Computed values

| crystal | space group | theory | result |
|---|---|---|---|
| GdYO3 | Pnma | r²SCAN shifted to the HSE06 gap | refractive index at 589 nm (along a) 2.04; refractive index at 589 nm (along b) 1.99; refractive index at 589 nm (along c) 2.04 |
| Co(BrO4)2·6H2O | P-3m1 | r²SCAN+rVV10 shifted to the HSE06 gap | refractive index at 589 nm (across c) 1.63; refractive index at 589 nm (along c) 1.59 |
| GaRbPo2 | I4/mcm | r²SCAN shifted to the HSE06 gap + spin-orbit coupling | refractive index at 589 nm (across c) 2.78; refractive index at 589 nm (along c) 3.72 |
| CaCl2·H2O | Pnma | r²SCAN+rVV10 shifted to the HSE06 gap | refractive index at 589 nm (along a) 1.72; refractive index at 589 nm (along b) 1.74; refractive index at 589 nm (along c) 1.74 |
| C14H12S6 | C2/c | r²SCAN+rVV10 shifted to the HSE06 gap | refractive index at 589 nm (along b) 1.67; refractive index at 589 nm (at 49° from c) 2.03; refractive index at 589 nm (at 19° from a) 2.45 |
| AlPbTlF6 | Imma | r²SCAN shifted to the HSE06 gap + spin-orbit coupling | refractive index at 589 nm (along a) 1.70; refractive index at 589 nm (along b) 1.72; refractive index at 589 nm (along c) 1.71 |
| C12H8B2Br2O2 | P21/c | r²SCAN+rVV10 shifted to the HSE06 gap | refractive index at 589 nm (along b) 1.73; refractive index at 589 nm (at 53° from a) 2.07; refractive index at 589 nm (at 30° from c) 2.13 |
| K2PdF4 (potassium tetrafluoropalladate(II)) | C2/m | r²SCAN shifted to the HSE06 gap | refractive index at 589 nm (at 39° from c) 1.48; refractive index at 589 nm (at 40° from a) 1.57; refractive index at 589 nm (along b) 1.57 |